DFT results

| Formula | Symmetry | Case | Theory | Remark | Result |
|---|---|---|---|---|---|
| diamond cubic Si | Fd-3m, No. 227 | Zn_{Si}–C_{Si} complex, charge 0, spin 1, about C3v symmetry, nucleus: C with 3 Si at 1.95 Å and 1 Zn at 2.08 Å, part of the defect, 4.04 Å from the atom with the most spin | HSE06 | - | smallest-magnitude principal value of the ¹³C hyperfine tensor -3.06 MHz; intermediate-magnitude principal value of the ¹³C hyperfine tensor -3.06 MHz; ¹³C hyperfine principal value A_zz (largest in magnitude) -5.31 MHz; core contribution to A_iso(¹³C) -0.77 MHz |
| amorphous InGaZnO4 (a-InGaZnO4) | - | O atom (bonded to 2 In and 1 Ga; 2.87 Å from the defect) at an O vacancy holding one H (charge +1; as H on metal; the missing O was bonded to 2 In and 1 Ga; nearest metals Ga at 1.9 Å, In at 2.1 Å, In at 2.7 Å, In at 3.5 Å and In at 3.6 Å) | LAK on r²SCAN geometries | such values missed their lab check; a learned potential made the glass | ¹⁷O NMR quadrupolar coupling parameter C_Q 5.01 MHz |
| amorphous In-Ga-Zn oxide (In:Ga:Zn = 10:1:1) | - | O atom (bonded to 3 In and 1 Zn; 3.56 Å from the defect) at an O vacancy (charge 0; the missing O was bonded to 3 In; nearest metals In at 2.0 Å, In at 2.1 Å, In at 2.3 Å, In at 2.9 Å and Zn at 3.2 Å) | r2SCAN | not checked against measurements; a learned potential made the glass; it may ionize in a larger cell; with the core hole its sign may differ | initial-state O 1s core-level binding energy shift relative to the O average in the defect-free film 0.20 eV; O 1s binding energy shift in the initial-state approximation, relative to the same atom without the defect -0.11 eV |
| gas-phase reaction MoCpH(CO)3 → MoCp(CO)3 + H | - | - | ωB97M-V//PBE0-D3(BJ) | not checked against measurements | DH_298 (bond dissociation enthalpy) 281.3 kJ mol⁻¹; Gibbs free energy of reaction at 298 K and 1 bar 248 kJ mol⁻¹; Gibbs free energy of reaction at 500 K and 1 bar 225 kJ mol⁻¹; Gibbs free energy of reaction at 700 K and 1 bar 202 kJ mol⁻¹ |
| amorphous Ga-Zn oxide (Ga:Zn = 1:1) | - | O atom (bonded to 2 Ga and 1 Zn; 2.87 Å from the defect) at an O vacancy holding one H (charge -1; as H on metal; the missing O was bonded to 2 Ga and 2 Zn; nearest metals Zn at 1.9 Å, Ga at 2.1 Å, Ga at 2.1 Å, Zn at 2.2 Å and Zn at 3.2 Å) | HSE06 on r²SCAN geometries | such values missed their lab check; a learned potential made the glass; metals trap two of the electrons, and in HSE06 such forms are almost never as stable as charge +1 | ¹⁷O NMR quadrupolar coupling parameter C_Q 6.16 MHz |
| cubic C | Fd-3m, No. 227 | biaxial tension, ε_xx = ε_yy, σ_zz = 0, z ⊥ (110) | r2SCAN | - | tension-positive in-plane direct stress along [001] at the highest stress reached 104.1 GPa; in-plane normal stress perpendicular to [001] at maximum stress (tension positive) 82.2 GPa; d_min(C–C) at peak stress (neighbor pairs of the unstrained lattice) 1.56 angstrom; max. C-C interatomic distance at max. stress (zero-strain neighbor list) 1.84 angstrom |
| clean CoSi2(111) surface with Si–Co–Si trilayer termination | - | F atom (in F3S; bonded to S; one of 3 alike) of reacted SF6 (split into F3S (on Co) and 3 × F (on Si)), adsorbate coverage of 0.91 per nm² | RPBE ΔSCF on r²SCAN+rVV10 geometries | its lab check passed, but had no case like this; other products may be lower | F 1s binding energy (referenced to the Fermi level, calibrated to one measured line) 686.26 eV |
| gadolinium and titanium co-doped monoclinic ZrO2 (P21/c) on 12.5% and 6.25% of cation sites respectively, with 3.12% of O sites vacant for charge compensation | - | 0 GPa, Zr26Gd4Ti2O62 quasirandom supercell, single configuration | HSE06 on r²SCAN+rVV10 geometries | not checked against measurements; 4f levels left out | calculated energy band gap (counting any defect levels) 4.62 eV |
| reactant complex of the gas-phase ligand exchange MoO2Br2 + Al(N(CH3)2)3 → MoO2(N(CH3)2)Br + Al(N(CH3)2)2Br | - | multiplicity: singlet | ωB97X-D3(BJ) | - | Al-Br bond distance (bond that forms during the reaction) 4.75 angstrom; Mayer bond order of the new Al–Br bond made by the reaction 0.00 |
| Si0.75Ge0.25(001)/SiO2 interface with Si0.75Ge0.25 pseudomorphically strained to Si | - | Si dangling bond (backed by two Si and one Ge, a centre of the Pb family) near the interface, 0.9 Å into the Si0.75Ge0.25 from interface 1, total charge 0, reaction: Si-Cl + H2O → Si-OH + HCl | r²SCAN + harmonic transition-state theory | one path at one site in one model; only H's modes are counted, with one too many at the saddle; no tunnelling; not checked against measurements | k_H/k_D for the forward reaction at 125 °C 1.4; k_H/k_D for the forward reaction at 400 °C 1.3; k_H/k_D for the reverse reaction at 125 °C 0.5; k_H/k_D for the reverse reaction at 400 °C 0.7 |
| gas-phase reaction AlBr3(SMe2) → AlBr3 + Me2S | - | - | PBE0-D3(BJ) | - | Al-L bond length in the reactant (L = leaving ligand, bound through S) 2.386 angstrom; total WMBO to the leaving ligand 0.52; relaxed force constant of the dissociating bond 97 N/m; Σq_Bader over the atoms of the leaving ligand, reactant state 0.04 e; D_e to unrelaxed fragments 165 kJ mol⁻¹ |
| interstitial H in amorphous In-Ga oxide (In:Ga = 1:1) | - | - | DD-PBE0 | a learned potential made the glass; leaves out levels buried in the valence band | std. dev. over sites of the occupied H KS level, charge -1 0.24 eV |
| the gas-phase dissociative ionization e⁻ + TiF4(PMe3) → TiF4⁺ + PMe3 + 2 e⁻ | - | - | r²SCAN-D4//ωB97X-D3(BJ) | not checked against measurements | minimum energy thermochemically required for the reaction at 0 K 15.02 eV |
| reaction Ru(PhEt)(chd)(g) + 1/9 (CH3)3CNH2(g) → Ru(s) + 43/9 CH3CCH(g) + 1/9 HCN(g) | - | PhEt: ethylbenzene, chd: 1,3-cyclohexadiene | RPBE//rev-vdW-DF2 | this method missed its lab check, putting depositions too far uphill | electronic reaction energy ΔE_r 6.85 eV; Gibbs free energy of reaction at 200 °C and 1 bar partial pressure of each gas 2.83 eV; Gibbs free energy of reaction at 300 °C and 1 bar partial pressure of each gas 2.08 eV; Gibbs free energy of reaction at 400 °C and 1 bar partial pressure of each gas 1.34 eV |
| interstitial Mo atom in fluorinated silicate glass (SiOF) containing 7% F | - | charge q = +3, E_F − E_VBM = E_g/2, mean of the per-cell minimum-energy sites | HSE06 on r²SCAN geometries | not checked against measurements; the glass is a bond-switching model | solution energy relative to a free Mo atom 2.32 eV |
| reaction 10/3 Al3Ti(s) + TiCl4(g) → 13/3 TiAl2(s) + 2/3 [AlCl3]2(g) | - | - | rev-vdW-DF2 | this method missed its lab check, putting depositions too far uphill | electronic reaction energy ΔE_r -0.38 eV; Gibbs free energy of reaction at 200 °C and 1 bar partial pressure of each gas -0.09 eV; Gibbs free energy of reaction at 300 °C and 1 bar partial pressure of each gas -0.04 eV; Gibbs free energy of reaction at 400 °C and 1 bar partial pressure of each gas 0.01 eV |
| SiH3⁻ + Hf(SiH3)3 fragmentation channel in DEA to gaseous Hf(SiH3)4 | - | - | PBE0-D3(BJ)//ωB97X-D3(BJ) | not checked against measurements | minimum energy thermochemically required for the reaction at 0 K 1.24 eV |
| W on Se's site in free-standing monolayer WSSe (Janus 2H) | - | - | dielectric-dependent range-separated hybrid r²SCAN | - | favored charge state with the Fermi energy at the gap centre 0.00 e; most positive thermodynamically stable charge 1 e; q_min (stable charge states) -1 e |
| isolated S⁰–Cs⁰ atom pair | - | lowest-lying state found, classical elastic scattering, repulsive part of the interaction, vs. relative kinetic energy | scalar-relativistic CCSD(T) | not checked against measurements | momentum-transport cross section for collisions at 100 eV 4.83 Å²; momentum-transport cross section for collisions at 300 eV 2.85 Å²; momentum-transport cross section for collisions at 1000 eV 1.39 Å² |
| an isolated pair of neutral V and Cd atoms | - | lowest electronic state found, classical scattering by the repulsive part of the potential, by centre-of-mass energy | scalar-relativistic ωB97M-V | not checked against measurements | momentum-transport cross section for collisions at 100 eV 4.31 Å²; momentum-transport cross section for collisions at 300 eV 2.59 Å²; momentum-transport cross section for collisions at 1000 eV 1.40 Å²; momentum-transport cross section for collisions at 3000 eV 0.730 Å² |
| cassiterite (SnO2) | - | point defect Mn_{i} | DD-RSH-CAM | a lower state may be missing; this method missed its lab check on levels | full width at half maximum of the emission band at 300 K for hole capture at charge +2 0.79 eV |
| amorphous In-Ga-Zn-O (In:Ga:Zn = 3:1:2) | - | hydroxyl's O at interstitial H (charge +1) | r²SCAN with a full core hole | such values missed their lab check; a learned potential made the glass; some sites include a lasting rearrangement of the glass | mean change in the oxygen K-edge X-ray absorption onset energy of the same atom on introducing the defect (16 sites) 1.90 eV; chemical shift of the O K absorption edge onset relative to the same atom with no defect (bottom of the range over 16 sites) 0.89 eV; O K-edge absorption onset shift relative to the same atom without the defect, maximum over 16 sites 2.41 eV; SD (1σ) of the shift in O K-edge XANES onset energy over 16 sites 0.37 eV; avg. O K-edge XAS ΔE_onset (6 sites bonded to 2 In + 1 Zn, ref. same atom without defect) 1.85 eV; shift of the onset of the O K-edge absorption (relative to the same atom without the defect, mean over the 3 sites where it's bonded to 3 In) 2.29 eV |
| beta-Si3N4 | - | point defect Vac_{N}, N site, CN = 3 (Si), d_avg = 1.73 Å, M = 0 μB (q = +3), 1 μB (q = +2) | DD-r²SCAN | one charge is never the lowest (negative U) | (3+/2+) charge transition level above the VBM 1.57 eV; (3+/2+) charge transition level below the CBM 5.38 eV |
| Re at the Mo(001)/TiN(001) coincidence interface | - | on the highest-compression Mo site, 1 solute per 0.79 nm², 8:9 surface-cell ratio, 45° in-plane rotation, TiN under -0.7% and -0.7% strain | r2SCAN | not checked against measurements; an idealized interface, with no sites tried inside the TiN | segregation energy ΔE_seg from a bulk Mo substitutional site (negative if bound) -0.15 eV |
| free-standing (101) slab of polar orthorhombic (Pca21) HfO2 with 8 cation layers | - | polar c axis, 1×2 supercell, 1 OH⁻ adsorbed on the positive surface and as many H⁺ on the negative surface per 73 Å² cell | r²SCAN+rVV10 | not checked against measurements | interlayer relaxation between cation layers 7 and 8 relative to the bulk (numbered from the positive polar surface) -11.3 % |
| bare Ru(0001) surface relative to amorphous SiO2 with 4.1 OH nm⁻² | - | initial uptake of RuO4 after the inhibitor acetic acid (100 Pa; a full layer wherever it stays), at 10 Pa precursor | transition-state theory on optB88-vdW//r²SCAN+rVV10 (no better than guessing on published processes) | r2SCAN+rVV10 missed its lab check on sticking probabilities; first steps on ideal surfaces, not a film's selectivity; one patch of a glass that a learned potential made; the limits are for a further step that takes 1 s or no time; the slab has a lower form; this approach missed its lab check on selectivity; uptake on Ru(0001) is rough | lower limit of the common logarithm of the Ru(0001)-to-SiO2 uptake-rate ratio at 150 °C 6.2; upper bound on log10 of the uptake-rate ratio, Ru(0001) to SiO2, at 150 °C 13.7 |
| aqueous cleavage of the Si-Si bond of Si(OH)3-SiH2BH3⁻ (a cluster model of boron-doped silicon) by HF | - | associative pathway, 3 additional explicit waters, etchant concentration 1 mol/L | DLPNO-CCSD(T)/CBS//B3LYP-D4 plus ωB97M-V/SMD solvation | this method missed its lab check | maximum Gibbs energy rise from the reactants or any minimum to a later transition state at 25 °C 180.0 kJ mol⁻¹; log10 k (Eyring, per bond, k in s⁻¹, 25 °C, 1 M etchant) -18.7 |
| free-standing (001) slab of tetragonal (P42/nmc) ZrO2 with 6 cation layers | - | hkl for a 3.6 × 3.6 × 5.2 Å cell, ε_biax = +3%, bare, symmetry enforced | HSE06 on r²SCAN+rVV10 geometries | not checked against measurements; keeps its phase only while its symmetry is held; the k-mesh can miss a band edge | ionization energy averaged over both surfaces 7.93 eV; depth of the conduction band minimum below the vacuum level, averaged over both faces 3.25 eV; calculated energy band gap (counting any surface states) 4.67 eV |
| gaseous W(vinyl)F5 | - | name: pentafluoro(vinyl)tungsten | ωB97M-V without VV10//ωB97X-D3(BJ) | not checked against measurements | α_iso (static, electronic) 11.0 Å3 |
| Mo(110) with one threefold-site O atom per two top-layer Mo atoms (2×1 periodicity) | - | C atom (in C2H6N; bonded to 3 H and N; one of 2 alike) of reacted ZrCp(NMe2)3 (split into C9H17N2Zr (on Mo and O) and C2H6N (on Mo)), adsorbate coverage of 0.89 per nm² | r²SCAN ΔSCF on r²SCAN+rVV10 geometries | its lab check passed, but had no case like this; other products may be lower | C 1s binding energy (referenced to the Fermi level, calibrated to one measured line) 285.29 eV |
| Nb(N(CH3)2)5 surface species on the Si-terminated (10-12) face of NbSi2 | - | - | detailed balance with unit sticking on rev-vdW-DF2 | this method missed its lab check on binding energies | log10 of the thermal desorption rate constant k_des in s⁻¹ at 200 °C 8.7; log10 of the thermal desorption rate constant k_des in s⁻¹ at 300 °C 10.4; log10 of the thermal desorption rate constant k_des in s⁻¹ at 400 °C 11.5 |
| cubic Ge | Fd-3m, No. 227 | relaxed (111)[11-2] shear, constant hydrostatic P = 8 GPa, stress and strain measured from the pressurized state | r2SCAN | - | min. phonon freq. (21% shear strain, small-supercell q-points, excl. Γ acoustic modes, imaginary if < 0) 1.83 THz |